Calculated properties

HSE06 predicts that As_N in pyrite-type SiN2 (1 in every 16 substituted) has a computed largest energy gap near the Fermi level of 4.664 eV and a computed energy gap between occupied and unoccupied states of 4.664 eV.
B3PW91 gives Be_i (q = 0) in BeHg6Te7 [R3] (supercell size: 28 atoms) (remark: doubtful) a computed largest energy gap near the Fermi level of 0.798 eV and a computed energy gap between occupied and unoccupied states of 0.798 eV.
r2SCAN predicts that In3Ga4AlAs8 [Cm] has a computed largest energy gap near the Fermi level of 0.510 eV and a computed energy gap between occupied and unoccupied states of 0.510 eV.
WC predicts that Br_i (q = 0) in Cs2SnHgBr6 [R-3] (supercell size: 30 atoms) (remark: doubtful) has a computed largest energy gap near the Fermi level of 0.386 eV.